WMoS3Te (Pm) | PET-OMat-S+D3(BJ) (machine-learned potential) | bulk elastic modulus: 54 GPa
Nb2VW (Fm-3m) | DFT-PBEsol | bulk elastic modulus: 216 GPa
SrPd4Bi2 (I4/mcm) | DFT-HSE06 | bulk elastic modulus: 89 GPa
MgCd4Se5 (I-4) | DFT-PBEsol | bulk elastic modulus: 51 GPa
IrRuO4 (P2_1/c) | MACE-MPA-0 (machine-learned potential) | bulk elastic modulus: 270 GPa
CoAsO4 (C2/m) | PET-OMAD-S+D3(BJ) (machine-learned potential) | bulk elastic modulus: 76 GPa
Hf4ZrBN4 (I4/m) | PET-MAD-S 1.6 (machine-learned potential) | bulk elastic modulus: 212 GPa
KRhSeS (C2/m) | SOGGA | bulk elastic modulus: 65 GPa
Hg3Zn3SeS3Te2 (Cm) | Stillinger-Weber (force field) | bulk elastic modulus: 69 GPa
Cd2BiSbO6 (R3) | DFT-HSE06 | bulk elastic modulus: 120 GPa
In3FeIr4O14 (R-3m) | PET-OMat-S (machine-learned potential) | bulk elastic modulus: 175 GPa
V5Co8 (R-3m) | DFT-r2SCAN (remark: doubtful) | bulk elastic modulus: 168 GPa